Calculated properties

Within DFT-HSE06, the Ni2CoMoSi5 (100) surface (Imm2) (7.6 Å slab) is found to have a N(E) within ~0.2 eV of E_F of 0.271 states/eV per atom.